Formula & Space group & Functional & Result \\
\hline
ZrTiIr & Imma & PBEsol & E$_{form}$ -0.77 eV per atom \\
NbW5 & C2/m & r2SCAN & W–neighbour distance averaged over the 8 closest atoms 2.757 Å \\